{"compound": "cubic AlGa₃P₄", "space_group": "P4̄3m, #215", "system": "-2.4% biaxial strain in the (001) plane", "method": "WC", "conduction-band effective mass [m_e]": 0.31}
{"compound": "monoclinic MgO₈Zn₇", "space_group": "Pm, #6", "method": "PBE", "conduction-band effective mass [m_e]": 0.17}
{"compound": "tetragonal MgHfO₃ (magnesium hafnate)", "space_group": "I4/mcm, #140", "method": "mBJ", "conduction-band effective mass [m_e]": 0.44}
{"compound": "Mo2S3Te", "space_group": "Imm2", "system": "+1.6% uniaxial strain along [100]", "method": "LDA", "conduction-band effective mass [m_e]": 0.61}
{"compound": "triclinic Cl₈I₃Sb", "space_group": "P1̄, #2", "system": "-0.5% uniaxial strain along [100]", "method": "PBE+D3(BJ)", "remark": "doubtful", "conduction-band effective mass [m_e]": 2.67}
{"compound": "monoclinic Al₂GaInO₆", "space_group": "Cm, #8", "system": "+1.5% uniaxial strain along [001], other dimensions held", "method": "LDA", "conduction-band effective mass [m_e]": 0.29}
{"compound": "Cd2MgSe3", "space_group": "P3m1", "system": "+3% uniaxial strain along [1-100]", "method": "PBEsol", "conduction-band effective mass [m_e]": 0.09}
{"compound": "tetragonal Ge₅N₈Si", "space_group": "I4̄, #82", "system": "+2% biaxial strain in the (001) plane", "method": "r2SCAN", "conduction-band effective mass [m_e]": 0.23}
{"compound": "Ge3Si13", "space_group": "Cm", "system": "+1% uniaxial strain along [100]", "method": "GFN1-xTB (tight binding)", "conduction-band effective mass [m_e]": 0.37}
{"compound": "orthorhombic AgAuCl₃Cs₂I₃", "space_group": "Amm2, #38", "system": "Amm2 order with 67% unlike pairs", "method": "r2SCAN", "conduction-band effective mass [m_e]": 0.53}
{"compound": "trigonal ZnSiN₂ (zinc silicon nitride)", "space_group": "P3m1, #156", "system": "-1% uniaxial strain along [0001]", "method": "LDA", "conduction-band effective mass [m_e]": 0.29}
{"compound": "monoclinic Ga₂InN₆Sc₃", "space_group": "C2, #5", "method": "PBEsol", "conduction-band effective mass [m_e]": 0.51}
{"compound": "tetragonal HfTiO₄ (hafnium titanate)", "space_group": "P4̄m2, #115", "system": "at 9 GPa", "method": "r2SCAN", "remark": "doubtful", "conduction-band effective mass [m_e]": 1.13}
{"compound": "SiO2", "space_group": "P6222", "system": "-1.2% biaxial strain in the (0001) plane", "experiment": "SiO2 (amorphous): electron mass 0.5 m_e (film, tunnelling effective mass, thermally grown thin oxide, Fowler-Nordheim tunnelling)", "method": "LDA", "conduction-band effective mass [m_e]": 0.72}
{"compound": "trigonal Al₂N₃Y", "space_group": "P3̄m1, #164", "method": "PBE", "conduction-band effective mass [m_e]": 0.37}
{"compound": "orthorhombic Al₇N₈Y", "space_group": "Cmmm, #65", "method": "GLLB-SC", "remark": "doubtful", "conduction-band effective mass [m_e]": 0.49}
{"compound": "AlGaAs2", "space_group": "P3m1", "system": "on the lattice of AlGaP2", "method": "LDA", "conduction-band effective mass [m_e]": 0.24}
{"compound": "rhombohedral YCoO₃ (yttrium orthocobaltite)", "space_group": "R3̄c, #167", "method": "PBEsol", "remark": "doubtful: the gap is so narrow that the bands may be inverted", "conduction-band effective mass [m_e]": 4.06}
{"compound": "MgZn2In2O6", "space_group": "R3m", "system": "+2.4% biaxial strain in the (0001) plane, other dimensions held", "method": "PBE", "conduction-band effective mass [m_e]": 0.16}
{"compound": "Al4As3Sb", "space_group": "Amm2", "method": "PBEsol", "conduction-band effective mass [m_e]": 0.10}
{"compound": "Pb6S3SeTe2", "space_group": "C2/m", "method": "PBE", "remark": "doubtful", "conduction-band effective mass [m_e]": 0.15}
{"compound": "alpha-BaO₈P₂Sn", "method": "r2SCAN+D3(BJ)-ATM", "conduction-band effective mass [m_e]": 0.63}
{"compound": "orthorhombic Sb₂Se₃ (diantimony triselenide)", "space_group": "Pnma, #62", "experiment": "electron mass 2.2 m_e", "method": "LDA", "remark": "doubtful", "conduction-band effective mass [m_e]": 0.49}
{"compound": "rhombohedral CdMnSeTe", "space_group": "R3m, #160", "system": "+2% uniaxial strain along [0001], other dimensions held", "method": "PBEsol", "remark": "not the ground state; doubtful", "conduction-band effective mass [m_e]": 0.05}